At the MGGAC level, MoVS3Se (Pmm2) shows a density of states within about 0.4 eV of the Fermi energy of 0.483 states/eV per atom. According to HSE06, a neutral N vacancy defect (site 1 of 3) in Nb4VN5 (P-6m2) (40-atom simulation cell) has a density of states within about 0.4 eV of the Fermi energy of 0.141 states/eV per atom. According to HSE06, SrMg2Rh2 (P4/mbm) has a density of states within about 0.4 eV of the Fermi energy of 0.265 states/eV per atom. According to SCAN+rVV10, YRuPdSi2 (I-4m2) has a density of states within about 0.4 eV of the Fermi energy of 0.389 states/eV per atom.